According to LAK on r²SCAN geometries, Ge:Zn (Fd-3m, [Zn] = 6.8×10²⁰ cm⁻³, 1.56% of Ge sites) (periodic dopants in charge state q = 0, undoped lattice parameters from r2SCAN, w/o SOC, CB edge taken as Ec(L)) (remark: the same calculation in HSE06 missed its lab check) has a calculated ΔEg (undoped host, same hole density, jellium background) of 0.007 eV, an absorption-edge upshift ΔE (undoped host + jellium, same hole concentration p) of 0.859 eV, a m*h,opt of the undoped host at matched carrier density with jellium compensation of 0.329 m₀ and an unscreened free-carrier plasma energy of the dopant-free host under p-type jellium doping to the same carrier concentration of 2.39 eV. According to r2SCAN meta-GGA, Mg-doped GaAlAs2 (P-4m2, 6.25% of Al sites substituted, 6.8×10²⁰ cm⁻³) (atomically ordered alloy, neutral dopants on a regular lattice, r2SCAN cell of the dopant-free crystal, SOC off) (remark: the same calculation in HSE06 missed its lab check) has a calculated ΔEg (undoped host, same hole density, jellium background) of 0.013 eV, an absorption-edge upshift ΔE (undoped host + jellium, same hole concentration p) of 0.275 eV, a m*h,opt of the undoped host at matched carrier density with jellium compensation of 0.486 m₀ and an unscreened free-carrier plasma energy of the dopant-free host under p-type jellium doping to the same carrier concentration of 1.39 eV.